[r2SCAN meta-GGA] magnesium tungsten oxide (Mg₃WO₆) in P2₁/c: CBM effective mass = 1.70 mₑ
[r2SCAN, without spin-orbit coupling, over all directions] Ba3Ir(CN)3 in P63/m: CBM effective mass = 0.64 mₑ